{"formula": "La4Sn2O (lanthanum tin oxide)", "sg": "I4/mmm", "case": "(100) face, 12.1 Å thick", "xc": "r2SCAN+D3(BJ)-ATM", "surface formation energy [J/m^2]": 1.0}
{"formula": "Ti3AuAl2 intermetallic", "sg": "Cmmm", "case": "(010) face, 17.6 Å thick", "xc": "MS-PBEl", "remark": "doubtful: it includes the strain energy of another functional's geometry", "surface formation energy [J/m^2]": 1.8}
{"formula": "Ti5TaN6", "sg": "C2/m", "case": "(010) surface, 4.5 Å film", "xc": "vdW-DF-cx", "remark": "doubtful: it includes the strain energy of another functional's geometry", "surface formation energy [J/m^2]": 3.3}
{"formula": "Cs2PdH2 (cesium palladium hydride)", "sg": "Pnnm", "case": "(001) face, 8.1 Å thick", "xc": "DFT-r2SCAN", "surface formation energy [J/m^2]": 0.2}